Task: estimate the PET-OMAD-S (machine-learned potential) result for Y4PdAuPb2 in Pm (1 + 1 superlattice).
Answer: bulk modulus 69 GPa

Q: What does HSE06 give for ordered Mg0.5Hg0.5S in No. 122?
A: The energy of formation is -0.9 eV/atom.

Task: estimate the r2SCAN result for Al3Ga3N3P2As in Pm (1 + 1 superlattice).
Answer: energy of formation -0.6 eV/atom

Task: estimate the r2SCAN+rVV10 result for ScTaIr2Sb2 in Pmn21 (remark: doubtful: it includes the strain energy of another functional's geometry).
Answer: energy of formation -0.9 eV/atom

Q: What does HSE06 give for Al4OsRu in No. 14 (2/2 superlattice) (remark: doubtful: differences from other cells or methods may come from unequal k-meshes, smearings or other settings)?
A: The density of states within about 0.4 eV of the Fermi level is 0.279 states/eV per atom.

Task: estimate the PET-OMat-S (machine-learned potential) result for CoFe2Pt3 in No. 123.
Answer: bulk modulus 177 GPa

Task: estimate the r2SCAN result for AuCsSSe in No. 10 (4/4 superlattice) (remark: doubtful).
Answer: hole mass (harmonic mean over directions) 1.337 m_e

Task: estimate the WC result for CoNiSc2Zn2 in No. 51 (2/2 superlattice).
Answer: density of states within about 0.4 eV of the Fermi level 0.871 states/eV per atom

Q: What does LDA give for monoclinic Cu2S3Si in No. 9?
A: The mean electron mass is 0.26 m_e.

Q: What does MACE-MPA-0 (machine-learned potential) give for AgAl2Au in No. 2 (2/2 superlattice)?
A: The energy of formation is -0.2 eV/atom.

Q: What does r2SCAN+rVV10 give for CoIrNi2Si6V2 in No. 7 (2/2 superlattice)?
A: The energy of formation is -0.4 eV/atom.

Q: What does LDA give for YSeS in Pmmm (1 + 1 superlattice)?
A: The onset of strong absorption (10 per μm) is 2.675 eV, the reflectance at 589 nm is 28.20 %, the refractive index at 589 nm is 3.245, the extinction coefficient at 589 nm is 0.239, the refractive index at 193 nm is 1.769 and the extinction coefficient at 193 nm is 2.094.

Q: What does PBE0 give for ordered Cs0.5Rb1.5PtSb2 in No. 38?
A: The calculated band gap is 1.9 eV.

Q: What does PBEsol give for ordered SrSbO2Br0.5Cl0.5 in No. 6 (1/1 superlattice)?
A: The volume is 21 Å³/atom.

Q: What does r2SCAN give for W2IrPt in P2/m (4 + 4 superlattice)?
A: The volume is 15 Å³/atom.

Task: estimate the HSE06 result for Al2SbAs in P-3m1 (2 + 2 superlattice).
Answer: energy of formation -0.1 eV/atom

Q: What does PBEsol give for Ti in No. 191?
A: The density of states within about 0.4 eV of the Fermi level is 1.145 states/eV per atom.

Q: What does PET-OMat-S (machine-learned potential) give for BiNi4Sb2Sn in No. 25 (1/1 superlattice)?
A: The volume is 17 Å³/atom.

Task: estimate the LDA result for AlCdGaTi in No. 25 (2/2 superlattice).
Answer: density of states within about 0.4 eV of the Fermi level 0.405 states/eV per atom

Q: What does PET-MAD-S 1.6 (machine-learned potential) give for ordered Hf2In0.5Ga0.5C in No. 164 (3/3 superlattice)?
A: The shear modulus (Hill average) is 91.23 GPa, the Young's modulus (Hill average) is 219.1 GPa, the Poisson's ratio (Hill average) is 0.201, the longitudinal speed of sound in a polycrystal is 4.623 km/s, the transverse speed of sound in a polycrystal is 2.829 km/s and the elastic Debye temperature is 363.1 K.

Task: estimate the PBEsol result for CuIn2Ni5 in No. 166.
Answer: density of states within about 0.4 eV of the Fermi level 0.822 states/eV per atom

Task: estimate the HSE12s result for Hf3Ru2Ir in P4/mmm.
Answer: density of states within about 0.4 eV of the Fermi level 0.346 states/eV per atom

Task: estimate the HSE06 result for Cd2HgSe2Te in No. 44.
Answer: mean electron mass 0.06 m_e

Q: What does PET-OMat-S (machine-learned potential) give for ordered Ta0.5Nb0.5MnFe in No. 44 (1/1 superlattice)?
A: The shear modulus (Hill average) is 70.87 GPa, the Young's modulus (Hill average) is 188.3 GPa, the highest zone-centre vibration of the computed cell is 324.1 cm⁻¹, the Poisson's ratio (Hill average) is 0.329, the longitudinal speed of sound in a polycrystal is 5.131 km/s and the transverse speed of sound in a polycrystal is 2.593 km/s.